[r²SCANh] orthorhombic ordered PbZr0.4Ti0.6O3 (Pmm2, No. 25) (remark: without LO-TO splitting): top zone-centre optical mode = 753 cm^-1